Simulation summary

Formula & Space group & Case & Method & Remark & a$_{iso}$(¹¹⁹Sn) [MHz] & Anisotropic ¹¹⁹Sn hyperfine coupling constant b (A∥ = a + 2b) [MHz] \\
\hline
rutile O$_2$Sn & No. 136 & Ga dopant on a Sn site, charge +1, spin 1, about C2v symmetry, nucleus: Sn with 6 O at 2.01 to 2.19 Å, 2.19 Å from the atom with the most spin, mean of 2 alike & DD-PBE0 on HSE06 geometries & the isotropic part lacks core polarization & 57.5 & 2.41 \\